Computed values

FeCoNi3 (I4mm, No. 107), (100) slab, 3.7 Å film / PBEsol / E_vac − E_F: 4.50 eV
BaCaPt (P4/nmm, No. 129), (001) slab, 16.1 Å film / BEEF-vdW / E_vac − E_F: 2.69 eV
NbW, (111) film, about 7 Å thick, with Mo for the outermost Nb / r²SCAN / E_vac − E_F: 4.16 eV
CaIr2B2, (010) film, about 9 Å thick / r²SCAN / E_vac − E_F: 4.47 eV
HfAu5 (C2/m, No. 12), (100) slab, 17.6 Å film / BEEF-vdW / E_vac − E_F: 5.13 eV
titanium monofluoride, fluorine-site bromine (Br(F)) in a sheet, 1 in 18 / HISS / E_vac − E_F: 3.80 eV
Hf2CoN2 (I4/mmm, No. 139), (001) slab, 11.6 Å film / rMS-RPBEl (remark: doubtful: the cells may be in different spin or electronic states, so their differences needn't come from the stated change) / E_vac − E_F: 2.36 eV
ScAu8Ag2 (C2/m), (100) surface, 14.3 Å film / r²SCAN / E_vac − E_F: 4.31 eV
Mg4Rh2SnGe (P-6m2, No. 187), (11-20) slab, 11.0 Å film / r²SCAN / E_vac − E_F: 4.22 eV
SrPt2CuGa (I-4m2, No. 119), (100) slab, 8.3 Å film / HSE06 / E_vac − E_F: 3.53 eV
Mg2Pd2Ga3 (C2/m, No. 12), (001) slab, 12.4 Å film / HSE06 / E_vac − E_F: 4.04 eV
Ni2AgSn4 (R-3m, No. 166), (10-11) slab, 10.9 Å film / PBEsol / E_vac − E_F: 4.35 eV